formula	space group	system	method	result
Ge5Se6	C2/m, #12	(100)-oriented surface	r²SCAN	WF 5.14 eV
ZnGaAlO4	Imma, #74	-	r2SCAN for the defects, against the other code's G0W0 band edges	p-type doping limit above the G0W0 VBM 2.73 eV; n-type doping limit below the G0W0 CBM 0.41 eV